Task: estimate the DFT (r2SCAN) result for a nearest-neighbor Ge_{Si}–P_{Si} pair in β-Si3N4 (total magnetic moment 1 μB for q = 0 and 0 μB for q = -1, metastable configuration at q = -1) (remark: one charge is never the lowest (negative U); from an extrapolated curve; such barriers missed their lab check, and real ones can be far lower).
Answer: classical hole capture barrier at charge -1 from the configuration coordinate diagram 1.01 eV